{"compound": "H loss from SiHI₂* to give SiI₂* and H* on the Si-terminated (210) facet of HfSi (axis convention b < c < a)", "method": "rev-vdW-DF2", "length of the breaking Si-H bond in the transition state [Å]": 2.07, "magnitude of the imaginary frequency at the transition state in the rigid-slab approximation [cm^-1]": 769, "net charge on the adsorbate at the saddle point (Bader partitioning) [e]": -1.08, "zero-point energy correction to the forward activation energy [eV]": -0.08}
{"compound": "the reaction SiH4* → SiH3* + H* on Si-terminated MnP-type RhSi(011) (axes b < a < c) precovered with 15.2 Si per nm²", "system": "1.58 nm² cell", "method": "rev-vdW-DF2", "length of the breaking Si-H bond in the transition state [Å]": 1.71, "magnitude of the imaginary frequency at the transition state in the rigid-slab approximation [cm^-1]": 291, "net charge on the adsorbate at the saddle point (Bader partitioning) [e]": -0.20, "zero-point energy correction to the forward activation energy [eV]": -0.05}
{"compound": "surface reaction SiH₃CH₃* → SiH₂CH₃* + H* on the silicon-terminated (111) face of C54-phase TiSi₂ at an initial CH₃ coverage of 10.3 per nm²", "system": "cell cross-section 1.36 nm^2", "method": "rev-vdW-DF2", "remark": "the layer has a lower arrangement that the search missed; the barrier may be too high, as the path starts above the reactants' lowest state; the surface itself rearranges; counts from the reactant's rearranged layer; may include a further rebuilding of the surface", "length of the breaking Si-H bond in the transition state [Å]": 1.74, "magnitude of the imaginary frequency at the transition state in the rigid-slab approximation [cm^-1]": 162, "net charge on the adsorbate at the saddle point (Bader partitioning) [e]": -0.28, "zero-point energy correction to the forward activation energy [eV]": -0.02}
{"compound": "elementary step Si₃H₈* → SiH₃SiH₂SiH₂* + H* on CoSi₂(111) (Si termination) with 1,4-diisopropyl-1,4-diazabutadiene pre-adsorbed at 0.7 per nm²", "system": "1.49 nm² cell, iPr-dad: 1,4-diisopropyl-1,4-diazabutadiene", "method": "rev-vdW-DF2", "length of the breaking Si-H bond in the transition state [Å]": 1.62, "magnitude of the imaginary frequency at the transition state in the rigid-slab approximation [cm^-1]": 217, "net charge on the adsorbate at the saddle point (Bader partitioning) [e]": -0.12, "zero-point energy correction to the forward activation energy [eV]": -0.09}
{"compound": "SiH₃N(CH₃)₂* → SiH₂N(CH₃)₂* + H* on NiSi(111) (Ni/Si-terminated) with 1.9 nm⁻² of preadsorbed acetylacetonate", "system": "1.54 nm² cell, acac: acetylacetonate", "method": "rev-vdW-DF2", "remark": "the saddle has no imaginary mode on a rigid slab", "length of the breaking Si-H bond in the transition state [Å]": 1.97, "net charge on the adsorbate at the saddle point (Bader partitioning) [e]": 0.03, "zero-point energy correction to the forward activation energy [eV]": -0.06}
{"compound": "SiH₂Br₂(a) → SiHBr₂(a) + H(a) on the W(110) facet", "method": "rev-vdW-DF2", "remark": "it probably has a faster way to split; the saddle is mainly another motion than the bond's breaking; further bonds break past the saddle", "length of the breaking Si-H bond in the transition state [Å]": 1.69, "magnitude of the imaginary frequency at the transition state in the rigid-slab approximation [cm^-1]": 70, "net charge on the adsorbate at the saddle point (Bader partitioning) [e]": -0.95, "zero-point energy correction to the forward activation energy [eV]": -0.06}
{"compound": "the reaction SiHCl3* → SiCl3* + H* on Si-terminated PtSi(011) (axes b < a < c) precovered with 17.7 Pt per nm²", "system": "1.58 nm² cell", "method": "rev-vdW-DF2", "remark": "the saddle is mainly another motion than the bond's breaking", "length of the breaking Si-H bond in the transition state [Å]": 1.55, "magnitude of the imaginary frequency at the transition state in the rigid-slab approximation [cm^-1]": 37, "net charge on the adsorbate at the saddle point (Bader partitioning) [e]": 0.07, "zero-point energy correction to the forward activation energy [eV]": -0.01}
{"compound": "the reaction Si2H6* + Br* → SiH3SiH2* + HBr* on Si-terminated Mo3Si(110) precovered with 7.4 Br per nm²", "system": "1.35 nm² cell", "method": "rev-vdW-DF2", "remark": "the layer rearranges into a higher form than its reference, and a lower one may exist; the barrier may be too low, as DFT didn't follow the whole path", "length of the breaking Si-H bond in the transition state [Å]": 1.87, "d(H–Br) at the transition state for the incipient bond [Å]": 1.66, "magnitude of the imaginary frequency at the transition state in the rigid-slab approximation [cm^-1]": 252, "net charge on the adsorbate at the saddle point (Bader partitioning) [e]": -0.06, "zero-point energy correction to the forward activation energy [eV]": -0.09}
{"compound": "Si₂H₆* dissociation to SiH₃SiH₂* + H* on Cl/Mo(321) with 7.2 Cl atoms/nm²", "system": "cell cross-section 1.11 nm^2", "method": "rev-vdW-DF2", "remark": "the layer rearranges into a higher form than its reference, and a lower one may exist", "length of the breaking Si-H bond in the transition state [Å]": 2.02, "magnitude of the imaginary frequency at the transition state in the rigid-slab approximation [cm^-1]": 470, "net charge on the adsorbate at the saddle point (Bader partitioning) [e]": -0.52, "zero-point energy correction to the forward activation energy [eV]": -0.05}
{"compound": "splitting of surface-bound SiH₂Cl₂ into adsorbed SiHCl₂ and one hydrogen adatom on the silicon-terminated (101̄2) face of NbSi₂ precovered with 6.5 bromine atoms per square nanometer", "system": "cell cross-section 1.53 nm^2", "method": "rev-vdW-DF2", "remark": "the surface itself rearranges; the layer rearranges into a higher form than its reference, and a lower one may exist", "length of the breaking Si-H bond in the transition state [Å]": 2.16, "magnitude of the imaginary frequency at the transition state in the rigid-slab approximation [cm^-1]": 230, "net charge on the adsorbate at the saddle point (Bader partitioning) [e]": -0.77, "zero-point energy correction to the forward activation energy [eV]": -0.10}
{"compound": "SiH₂(a) → SiH(a) + H(a) on the Pt(111) facet", "method": "rev-vdW-DF2", "remark": "the saddle is mainly another motion than the bond's breaking", "length of the breaking Si-H bond in the transition state [Å]": 1.52, "magnitude of the imaginary frequency at the transition state in the rigid-slab approximation [cm^-1]": 138, "net charge on the adsorbate at the saddle point (Bader partitioning) [e]": 1.03, "zero-point energy correction to the forward activation energy [eV]": -0.03}